Computed values

* LiMn₃F₇ in C2/c: PBE+U maximum local spin moment 4.670 μB